{"formula": "VNbS4", "sg": "P-6m2", "xc": "PBE+D3(BJ)", "calculated energy gap [eV]": 0.00}